Crystal & Symmetry & Theory & Remark & Alloy formation enthalpy from the Pm-3m parent compounds Ca$_3$GeO and Ca$_3$SiO [meV atom⁻¹] \\
\hline
Ca$_6$SiGeO$_2$ & Fm-3m, no. 225 & r²SCAN+rVV10 & doubtful: the cell and its end members may not have kept one structure & 0.006 \\